Calculated properties

tetragonal Ag2Rb2CsCl7 (space group I4/mmm) by r²SCAN+rVV10 => formation energy per atom -1.53 eV atom⁻¹
monoclinic Bi2Ti3Zr2 (space group C2/m) by r2SCAN => rigidity modulus 49.3 GPa, Young's modulus 126 GPa, Poisson's ratio σ 0.28, mass density 8.10 g cm⁻³, bulk modulus −V(∂P/∂V) 92.7 GPa, universal anisotropy index (5G_V/GR + KV/KR − 6) 0.72
hexagonal PtLaAs (space group P6_3/mmc) by r2SCAN => nearest-neighbour Pt–As distance 2.53 Å, nearest-neighbour La–As distance 3.21 Å, nearest-neighbour La–Pt distance 3.21 Å
Ta5NbMo6 (space group Immm) by r2SCAN => CIE 1976 lightness 77, CIE a* 3, b* coordinate in CIELAB colour space 1, chroma C* 3
orthorhombic ZnIrTa (space group Cmcm) by r2SCAN => orbital-resolved DOS at EF for Ta 5d (eV⁻¹ per Ta atom) 0.63, orbital-resolved DOS at EF for Ir 5d (eV⁻¹ per Ir atom) 0.29, orbital-resolved DOS at EF for Zn 3d (eV⁻¹ per Zn atom) 0.010
tetragonal InFeBa2O6 (space group P4/mmm) by HSE06 => max. abs. magnetic moment per Fe atom (within atomic spheres) 3.24 Bohr magnetons, max. abs. magnetic moment per O atom (within atomic spheres) 0.18 Bohr magnetons
orthorhombic Ga3Cu2Sc3 (space group Cmcm) by r2SCAN => number of electrons in occupied 4p states per Ga atom 2.8, band center ε_4p − EF of occupied Ga states -2.37 eV
tetragonal In3Pd2Rh (space group P4/mmm) by r2SCAN => width of the hyperbolic region 0.00 eV, ⟨ε2^inter⟩ (800–2500 nm) 24
La6Ge2BiTe3 (space group C2/m) by r²SCAN+rVV10 => avg. Bader charge (La) 1.56 e, avg. Bader charge (Ge) -1.91 e, avg. Bader charge (Bi) -1.56 e, avg. Bader charge (Te) -1.34 e
tetragonal TaTi4Ge3 (space group I4/mcm) by r2SCAN => atomic volume 16.1 A^3/atom
orthorhombic Sn4Sr (space group Cmcm) by r2SCAN => number of electrons in occupied 5s states per Sn atom 1.6, band center ε_5s − EF of occupied Sn states -6.90 eV, number of electrons in occupied 5p states per Sn atom 2.7, band center ε_5p − EF of occupied Sn states -2.75 eV
tetragonal IrYLa2Ca (space group P4/mmm) by r2SCAN => ε′(633 nm) -1.4, dielectric loss factor ε″ at 633 nm wavelength 16
orthorhombic Rh3Ce2Ge5 (space group Ibam) by r2SCAN => nearest-neighbour Rh–Ge distance 2.42 Å, nearest-neighbour Ce–Ge distance 3.02 Å
Pd2AgAu3 (space group P4/mmm) by r2SCAN => optical reflectivity R at 450 nm 53 %, optical reflectivity R at 550 nm 58 %, optical reflectivity R at 633 nm 63 %, optical reflectivity R at 650 nm 64 %
InAl2CrS6 (space group C2/c) by r²SCAN shifted to the HSE06 gap => long-wavelength limit of the optical refractive index n∞ 2.50, electronic contribution to the dielectric constant 6.27, real refractive index (589 nm) 2.72, optical anisotropy Δn in the long-wavelength limit 0.053, 589 nm birefringence 0.053, photon energy hν at the 1 per micron onset of direct absorption 2.33 eV
triclinic gold(II) sulfate (space group P-1) by r²SCAN+rVV10 => electron effective mass at 6° from the normal to the bc plane 2.4 mₑ, effective mass mn* for electrons 7° away from the c axis 21 mₑ